Calculated properties

We ran HSE on an As substitutional on B in zinc blende BP (neutral) (remark: rough, as its electronic state depends on the k-points) and found that its nearest-neighbor As–P distance (4 P atoms) is 2.27 Å.